First-principles data

According to r²SCAN ΔSCF on r²SCAN+rVV10 geometries, a surface O atom (bonded to H and 2 Zn; accepting an H bond from O; 0.2 Å above the adsorbate-free surface's top heavy atom) beside the adsorbed product of the step O-InMe2* + H2O → O-InMe(OH)* + CH4 (earlier: InMe3 binds at O-H and loses Me as CH4) on ZnO(0001) (wurtzite, hydroxylated, 5.6 bridging OH/nm²) (adsorption density 0.92 nm⁻²) (remark: its lab check passed, but had no case like this; the slab has an unscreened polarization field; the product may have lower forms) has a final-state (screening) part of the O 1s shift (relative to the substrate's own line) of 1.02 eV. According to PBEsol ΔSCF on HSE06 geometries, an O atom (bonded to 1 Si at 1.61 Å, 1 Zr at 2.07 Å and 1 Hf at 2.46 Å; 0.5 Å from the defect's centre; 0.1 Å into the orthorhombic Hf0.5Zr0.5O2 from the interface) at an O vacancy (charge +2; 0.3 Å into the orthorhombic Hf0.5Zr0.5O2 from the interface) in a stack of (100)-oriented orthorhombic Hf0.5Zr0.5O2 on amorphous SiO2 (remark: atoms' shifts narrowly missed their lab check; one small model of the interface; the alloy is an ordered stand-in; includes a wider rearrangement of the stack; atoms move off their sites; the defect has rebonded away from its first site) has a final-state (screening) part of the O 1s shift (relative to the mean line inside the orthorhombic Hf0.5Zr0.5O2 without the defect) of 0.69 eV. At the PBEsol ΔSCF on HSE06 geometries level, an O atom (bonded to 3 Al at 1.80 to 1.98 Å; 4.7 Å from the defect's centre; 1.2 Å into the amorphous Al2O3 from the interface) at an O vacancy (charge +2; 2.0 Å into the amorphous Al2O3 from the interface) in a stack of a-Al2O3/a-InGaZnO4 stack (remark: atoms' shifts narrowly missed their lab check; one small model of the interface; includes a wider rearrangement of the stack; the band offset between the layers probably has the wrong sign) shows a final-state (screening) part of the O 1s shift (relative to the mean line inside the amorphous InGaZnO4 without the defect) of 1.17 eV. At the PBEsol ΔSCF on HSE06 geometries level, an O atom (bonded to 4 Al at 1.80 to 2.04 Å; 4.4 Å from the defect's centre; 4.1 Å into the amorphous Al2O3 from the interface) at an O vacancy (charge +2; 3.1 Å into the amorphous Al2O3 from the interface) in a stack of a-ZrO2/a-Al2O3 stack (remark: atoms' shifts narrowly missed their lab check; one small model of the interface; includes a wider rearrangement of the stack; atoms move off their sites; the defect has rebonded away from its first site) shows a final-state (screening) part of the O 1s shift (relative to the same atom without the defect) of -0.18 eV. According to PBEsol ΔSCF on HSE06 geometries, an O atom (bonded to 4 Al at 1.75 to 2.28 Å; 2.1 Å from the defect's centre; 5.5 Å into the amorphous Al2O3 from the interface) at an O vacancy (charge +2; 4.4 Å into the amorphous Al2O3 from the interface) in a stack of a-Al2O3/a-SiO2 stack (remark: atoms' shifts narrowly missed their lab check; one small model of the interface; includes a wider rearrangement of the stack) has a final-state (screening) part of the O 1s shift (relative to the same atom without the defect) of -0.40 eV. According to r²SCAN ΔSCF, an oxygen vacancy defect adjacent to a germanium-on-silicon substitution in α-quartz SiO2 (charge +2, atom: O with 1 Si at 1.68 Å and 1 Ge at 1.69 Å, 1.7 Å from the defect) (remark: such values missed their lab check) has a final-state (screening) part of the O 1s shift (relative to the perfect crystal) of -0.66 eV.